Computed values

We ran mBEEF on Sc2In3YN6 [#12] (remark: doubtful: it includes the strain energy of another functional's geometry) and found that its E_f is -0.89 eV per atom.